| formula | symmetry | system | theory | electron affinity χ [eV] | measured |
|---|---|---|---|---|---|
| MgZnO2 | P3m1 | (11-20) surface, 8.2 Å film | DFT (PBE) | 3.6 | - |
| CdI2-type MgBr₂ | - | nanosheet, 4 layers | PBEsol+D3(BJ) | 2.3 | - |
| (110)-oriented GeSe₂ surface | I-42d | 15.0 Å film | LAK | 4.6 | - |
| orthorhombic Cu2GeSe3 | Imm2 | (100) surface, 4.0 Å film | DFT (PBE) | 4.2 | - |
| (11-20)-oriented GaTaC₂ surface | R3m | 6.9 Å film | PBE0@PBE | 2.9 | - |
| InGaSSe | R3m | nanosheet, 1 layer | PBE0@PBE | 3.9 | - |
| (010)-oriented InGaN₂ surface | Pmc2₁ | 17.5 Å film | DFT (PBEsol) | 4.7 | - |
| (11-20)-oriented wurtzite ZnS surface | - | 7.7 Å film | PW91+U | 3.6 | ZnS (cubic, F-43m): electron affinity 3.9 eV (298 K) |